Compound & Symmetry & System & Theory & Remark & Cell volume per atom [A^3/atom] \\
\hline
rhombohedral InAl$_{4}$N$_{5}$ & #166 & -0.8% biaxial strain in the (0001) plane & PET-OMat-S+D3(BJ) (machine-learned potential) & - & 9 \\
Zn2Pb2AsP2Sb & C2 & - & hybrid DFT (HSE06) & - & 27 \\
monoclinic InAl$_{3}$Ga$_{3}$P$_{4}$Sb$_{3}$ & #8 & - & DFT (r2SCAN) & - & 24 \\
trigonal In$_{4}$Ga$_{2}$N$_{3}$As$_{3}$ & #156 & - & DFT (PBEsol) & - & 20 \\
tetragonal Cd$_{4}$S$_{3}$Se & #139 & - & DFT (r2SCAN) & - & 21 \\
tetragonal LiSr$_{2}$AgO$_{4}$ & #123 & - & DFT (r2SCAN) & - & 14 \\
orthorhombic Mn$_{2}$OSe & #43 & - & DFT (PBEsol) & doubtful: it relaxed to a cell whose proportions differ from the given one's by over 8% & 16 \\
hexagonal BaPd$_{2}$Al$_{3}$ & #191 & - & DFT (r2SCAN) & - & 20 \\